## rhombohedral Zn₃Cd₄S₆Se (R3m, No. 160)
DFT (PBEsol) results
bulk modulus B0: 64 GPa